{"compound": "Ti3Bi on top of a-HfO2", "method": "r2SCAN with HSE06 band edges", "remark": "a learned potential made the glass; doubtful", "hole barrier [eV]": 4.45}